[r2SCAN+U] UCdKCl₆ [P3̄1c, trigonal]: EFG Vzz (Cl) = -5.40 ×10²¹ V/m², asymmetry parameter of the electric field gradient at Cl = 0.91, magnitude of CQ(Cl) = 10.7 MHz, maximum chlorine nuclear quadrupole resonance (NQR) frequency = 6.02 MHz
[r²SCAN] Zn₄Ni₅Mn [P4/mmm, tetragonal] (remark: metallic, and in good metals electrons carry most of the heat): B/G ratio = 2.61, longitudinal sound velocity = 5.38 km/s, transverse sound velocity = 2.71 km/s, mean sound velocity vm = 3.04 km/s, Debye temperature = 398 K, minimum lattice contribution to the thermal conductivity = 1.2 W/m·K
[r2SCAN+rVV10 shifted to the HSE06 gap] CeSe₂Br₂ [P1̄, triclinic]: n∞ = 2.46, ion-clamped dielectric constant = 6.05, RI at 589 nm = 2.58, long-wavelength birefringence = 0.204, birefringence at 589 nm = 0.156, direct absorption onset at α = 1 μm⁻¹ = 1.63 eV
[r2SCAN+U] NaPbVF6 [P-31c]: abs(m_spin) on V (SOC) = 1.54 Bohr magnetons, total spin magnetic moment with spin-orbit coupling = 2.00 μB per formula unit
[r2SCAN+rVV10] C6H9ClN2 [P-1]: EFG Vzz (Cl) = 34.0 ×10²¹ V/m², asymmetry parameter of the electric field gradient at Cl = 0.01, magnitude of CQ(Cl) = 67.3 MHz, maximum chlorine nuclear quadrupole resonance (NQR) frequency = 33.6 MHz
[r²SCAN] URaSi₂O₈ [Cmcm, orthorhombic]: ⟨V_Bader⟩(Ra) = 28.9 Å3, ⟨V_Bader⟩(U) = 15.0 Å3, ⟨V_Bader⟩(Si) = 2.7 Å3, ⟨V_Bader⟩(O) = 16.7 Å3
[r²SCAN] VCrMnGa [F-43m]: magnetic moment = 0.76 Bohr magnetons per atom
[r²SCAN] NiMo₅Ti₆ [Cmmm, orthorhombic]: EFG Vzz (Ni) = 0.63 ×10²¹ V/m², asymmetry parameter of the electric field gradient at Ni = 0.00, magnitude of CQ(Ni) = 2.46 MHz, maximum nickel nuclear quadrupole resonance (NQR) frequency = 1.23 MHz
[r2SCAN+rVV10 shifted to the HSE06 gap] Rb2YGaCl6 [R-3]: n∞ = 1.76, ion-clamped dielectric constant = 3.09, RI at 589 nm = 1.80, long-wavelength birefringence = 0.028, birefringence at 589 nm = 0.029, V-number = 26
[r2SCAN+U+rVV10] CuPdCl6 [C2/m]: formation enthalpy = -0.56 eV per atom
[r²SCAN] BaTi(AsO4)2 [C2/m]: pressure derivative of the band gap = 12.3 meV/GPa, calculated bandgap volume deformation potential αV = -0.61 eV, calculated volume deformation potential of the minimum direct band gap = -0.79 eV, bulk modulus B = 49.2 GPa
[r2SCAN+rVV10] Ba3SnN [P63/mmc]: number of electrons in occupied 5p states per Ba atom = 6.0, occupied Ba 5p band center relative to the Fermi level = -13.17 eV, number of electrons in occupied 5s states per Sn atom = 1.8, occupied Sn 5s band center relative to the Fermi level = -6.13 eV, number of electrons in occupied 5p states per Sn atom = 3.9, occupied Sn 5p band center relative to the Fermi level = -0.59 eV
[r2SCAN with spin–orbit coupling] C₄H₁₂O₆P₂ [P1̄, triclinic]: valence-band spin splitting = 0.00 meV, spin-splitting parameter α of the valence band = 0.00 eV Å, conduction-electron spin splitting = 0.00 meV, conduction-band spin-splitting constant α = 0.00 eV Å
[r²SCAN] Cr₆HfGe₆ [Amm2, orthorhombic]: d ln μ/d ln V of the magnetic moment μ = 2.36, bulk modulus B = 88.4 GPa
[r²SCAN] Co₆ScSi₆ [P6/mmm, hexagonal]: formation enthalpy = -0.47 eV per atom
[r2SCAN shifted to the HSE06 gap] BeLiRbF₄ [P6₃, hexagonal]: direct absorption onset at α = 1 μm⁻¹ = 9.63 eV, calculated energy difference ΔE (absorption onset minus band gap) = 0.44 eV, direct absorption onset at α = 10 μm⁻¹ = 10.29 eV, 589 nm absorption coefficient due to k-conserving transitions = 0.00 per μm, ideal solar conversion efficiency of a 0.5 micron thick PV cell without phonon-assisted absorption = 0.0 %